Calculated properties

| Crystal | Case | Method | Remark | ε(+1/-1) − E_VBM (orthorhombic HfO2) [eV] |
|---|---|---|---|---|
| O vacancy plus Cl close to the interface between orthorhombic-phase HfO2(100) and amorphous SiO2 | 0.3 Å into the orthorhombic HfO2 from interface 1 | TASK | one site in one model; includes a wider rearrangement of the stack; the same calculation in HSE06 missed its lab check | 3.93 |